Computed values

With PBEsol, we obtain for AlGaMgO4 (aluminum gallium magnesium oxide) (R3m) ((11-20) biaxial strain, ε = +2.4%) a computed band gap of 2.7 eV.

Calculations on 1T-platinum(IV) selenide (uniaxial strain ε = +2% along [0001]) with rev-vdW-DF2 yield a near-Fermi-level density of states (DOS, window half-width ≈ 0.2 eV) of 0.194 states/eV per atom, an average band velocity magnitude at EF of 3.785 10⁵ m/s, an E_strain of 0.695 meV atom⁻¹ and an applied uniaxial stress (σ > 0 for tension) of 0.499 GPa.

Calculations on ordered W0.5Mo0.5 (Cmme) ((001) biaxial strain, ε = -0.8%) with PBEsol yield a maximum distance from W to its first-shell neighbors of 2.740 Å and a strain perpendicular to the (001) plane of 0.729 %.

Calculations on MgTiNi2Bi2 intermetallic (R3m) ((0001) biaxial strain, ε = -2%) with PET-MAD-S 1.6 (machine-learned potential) yield a cell volume per atom of 19 Å^3/atom.